Calculated properties

* Sc3Se(001) surface (space group #63), terminated by ScSe over Sc: r2SCAN work function 2.92 eV
* CuInW2O8 (space group C2/c), O vacancy, site 8f at 0.13 0.32 0.1: r2SCAN with HSE06 band edges (remark: further charges may be stable) zero phonon line (electron capture at charge +2) 1.09 eV, relaxation energy (electron capture at charge +2) 0.62 eV, mean phonon energy (electron capture at charge +2) 37 meV, classical barrier to nonradiative capture (electron capture at charge +2) 0.09 eV, emission peak if radiative (electron capture at charge +2) 0.47 eV, emission width at 300 K (electron capture at charge +2) 0.45 eV
* RhIn3(100) surface (space group #136), terminated by 2 In over RhIn2: r2SCAN work function 4.33 eV
* Ba2ZrRuO6 (space group #225), dilute-limit Si incorporation: r2SCAN (remark: it replaces Ru; with a chemical potential of -1.92 eV for the replaced atom) heat of solution from its element -6.09 eV